First-principles data

r2SCAN+rVV10+SOC run on potassium palladium platinum telluride (K₂Pd₂PtTe₄) (C2/m) (remark: doubtful: the cell and its end members may not have kept one structure) finished: energy of mixing ΔE_mix (reference states: K₂Pt₃Te₄ and K₂Pd₃Te₄, both in space group Fmmm) = -0.077 meV/atom